{"compound": "Ta2ON2", "space_group": "Pca2_1, #29", "method": "r2SCAN", "formation enthalpy [eV atom⁻¹]": -1.81}
{"compound": "Pt2WO5", "space_group": "Pm", "method": "r2SCAN", "average volume per atom [A^3/atom]": 13.6}
{"compound": "(001)-oriented PaMn2GaGe surface", "space_group": "I4mm, #107", "method": "r2SCAN", "surface energy [J m-2]": 1.94}
{"compound": "Cu9Mg8Fe3Sb4O27", "space_group": "P-62m", "method": "r2SCAN+U", "modulus of rigidity (G) [GPa]": 51, "elastic modulus (E) [GPa]": 137}